Q: What does r2SCAN on r2SCAN+rVV10 geometries give for the reaction Si-C + H2S → Si-SH + H-C of one molecule with one Si-C bond in a-SiC:H with 42 at.% H (modeled as Si₄₀C₄₄H₆₀) (at a representative 1.9 Å Si–C bond, with the attacked Si coordinated by 4 C, and the leaving C by 2 H and 2 Si at 106°, 108° and 109° to that bond) (remark: not checked against measurements; the glass is a bond-switching model)?
A: The reactant complex energy with respect to the isolated molecule and the empty glass is 0.84 eV.

Task: estimate the rev-vdW-DF2 on r2SCAN+rVV10 geometries result for the reaction Ga-O + H2S → Ga-SH + H-O of one molecule with one Ga-O bond in Ga₂O₃ in the amorphous state (attack on the Ga of one GaO4 unit, at a 1.79 Å bond selected for a low-lying TS and product, leaving O shared by 2 Ga at an angle of 103°) (remark: not checked against measurements; a learned potential made the glass; the search is unsure in glasses with a metal).
Answer: reactant complex energy with respect to the isolated molecule and the empty glass 0.18 eV